Within PET-OMAD-S (machine-learned potential), cubic MgScPtAu [F$\bar{4}$3m] is found to have a G$_{Hill}$ of 36.59 GPa, a VRH Young's modulus of 99.32 GPa, an elastic constant C$_{11}$ of 140.4 GPa, an elastic constant C$_{12}$ of 104.0 GPa, an elastic constant C$_{44}$ of 58.16 GPa and a VRH Poisson's ratio of 0.357.

tetragonal Zr$_{5}$Nb$_{3}$ [P4/mmm] was studied in PET-OMAD-S (machine-learned potential), where its G$_{Hill}$ equals 10.10 GPa, its VRH Young's modulus equals 29.20 GPa, its elastic constant C$_{11}$ equals 107.9 GPa, its elastic constant C$_{12}$ equals 97.51 GPa, its elastic constant C$_{13}$ equals 81.60 GPa and its elastic constant C$_{33}$ equals 92.04 GPa.

cubic RbBTiO$_{4}$ [F$\bar{4}$3m] was studied in PET-OMat-S (machine-learned potential), where its G$_{Hill}$ equals 46.19 GPa, its VRH Young's modulus equals 122.4 GPa, its VRH Poisson's ratio equals 0.325, its polycrystalline longitudinal sound velocity equals 7.549 km/s, its transverse sound velocity v$_{t}$ of the polycrystalline aggregate equals 3.842 km/s and its Debye temperature (elastic) equals 511.0 K.

Within r2SCAN+D3(BJ), monoclinic IBr$_{3}$Cl$_{4}$ [Pm] is found to have a G$_{Hill}$ of 4.93 GPa, a VRH Young's modulus of 12.72 GPa, an ω$_{max}$(Γ) of the simulation cell of 354.8 cm^-1, a mixing enthalpy with respect to Cm ICl and Cm BrCl of 10.42 meV/atom and a VRH Poisson's ratio of 0.290.

orthorhombic La$_{2}$HfN [Immm] was studied in PET-OMat-S (machine-learned potential), where its G$_{Hill}$ equals 25.98 GPa, its VRH Young's modulus equals 65.56 GPa, its VRH Poisson's ratio equals 0.262, its polycrystalline longitudinal sound velocity equals 3.263 km/s, its transverse sound velocity v$_{t}$ of the polycrystalline aggregate equals 1.853 km/s and its Debye temperature (elastic) equals 207.5 K.

Within LDA, BiTeS2 [C2] is found to have a G$_{Hill}$ of 8.78 GPa, a VRH Young's modulus of 23.58 GPa and a VRH Poisson's ratio of 0.343.

trigonal PbRuTeO$_{6}$ [P312] was studied in SevenNet-0 (machine-learned potential), where its G$_{Hill}$ equals 28.20 GPa, its VRH Young's modulus equals 75.22 GPa, its elastic constant C$_{11}$ equals 146.8 GPa, its elastic constant C$_{12}$ equals 80.61 GPa, its elastic constant C$_{13}$ equals 50.99 GPa and its elastic constant C$_{33}$ equals 76.51 GPa.

orthorhombic ordered In$_{0.75}$Ga$_{0.25}$P$_{0.75}$Sb$_{0.25}$ [Pmm2] was studied in PBEsol, where its G$_{Hill}$ equals 30.72 GPa, its VRH Young's modulus equals 78.96 GPa, its VRH Poisson's ratio equals 0.285, its empirical-model Hv equals 4.639 GPa, its polycrystalline longitudinal sound velocity equals 4.504 km/s and its transverse sound velocity v$_{t}$ of the polycrystalline aggregate equals 2.470 km/s.